DFT results

| Crystal | System | Theory | Remark | Net spin on all the H atoms [electrons] | Net spin on all the Hf atoms [electrons] | Net spin on all the La atoms [electrons] | Net spin on all the O atoms [electrons] | Net spin on all the Si atoms [electrons] |
|---|---|---|---|---|---|---|---|---|
| hafnon (HfSiO4) | hydrogen–lanthanum defect pair (H(i)–La(Hf)), q = +1, S = 1/2, approximately C1 symmetry | HSE06 | the defect's images may have set the spin's place | 0.00 | -0.02 | 0.00 | 1.03 | -0.01 |